In experiments on AlN (wurtzite, P63mc), the band gap is 6.2 eV (298 K).
Task: estimate the r2SCAN+D3(BJ) result for B1 AlN.
Answer: calculated bandgap 5.55 eV

Task: estimate the PET-OMat-S (machine-learned potential) result for Mn4Fe2GeSi (space group P-4m2, tetragonal) (at a pressure of 16 GPa) (remark: without LO-TO splitting).
Answer: highest Γ-point phonon frequency 400 cm⁻¹

Task: estimate the HISS result for the V-Ru-Zn compound VRu2Zn (space group Fm-3m, cubic) (at a pressure of 10 GPa) (remark: without LO-TO splitting).
Answer: highest Γ-point phonon frequency 267 cm⁻¹

Q: What does r2SCAN+rVV10 give for MnCo2Ga3 (space group P4/mmm) (-3.6% biaxial strain in the (110) plane)?
A: The D(E) averaged from about 0.2 eV below to about 0.2 eV above E_F is 0.351 states/eV per atom, the spin polarization P close to the Fermi level is -11.47 %, the maximum local spin moment is 2.975 μB, the energy difference ΔE with respect to the unstrained lattice is 29.98 meV atom⁻¹ and the mean in-plane stress σ_∥ (positive = tensile) is -11.85 GPa.

Q: What does hybrid DFT (HSE06) give for the Sr-Zn-In-Cd compound SrZnInCd2 (space group C2, monoclinic)?
A: The calculated bandgap is 0.00 eV.

Task: estimate the PET-MAD-S 1.6 (machine-learned potential) result for Mg3ZnO4 (space group Pmmm).
Answer: volume 9.4 A^3/atom

Task: estimate the PBEsol on HSE06 bands + SOC result for silver indium aluminum oxide (Ag2InAlO4) (space group P-3m1, trigonal).
Answer: directionally averaged electron mobility at 300 K 236.1 cm² V⁻¹ s⁻¹, electron mobility in the ab plane at 300 K 195.7 cm² V⁻¹ s⁻¹ and electron mobility along the c axis at 300 K 316.9 cm² V⁻¹ s⁻¹

Q: What does DFT (r2SCAN) give for La3Zn3Si2Ge (space group R32, rhombohedral)?
A: The calculated bandgap is 0.00 eV.